- GaAl$_{2}$N$_{3}$ (No. 186): DFT (PBEsol) lowest optical phonon at the zone centre (negative if imaginary) 88.26 cm⁻¹, mean lattice thermal conductivity at 300 K 147.3 W/(m K), lattice thermal conductivity across the c axis at 300 K 177.3 W/(m K), lattice thermal conductivity along the c axis at 300 K 87.19 W/(m K), mean lattice thermal conductivity at 300 K with a single isotope of each element 154.1 W/(m K)
- CdHg$_{2}$ZnTeS$_{3}$ (No. 38), shear strain of +2.25% between the [010] and [001] directions: r2SCAN meta-GGA lowest optical phonon at the zone centre (negative if imaginary) 21.28 cm⁻¹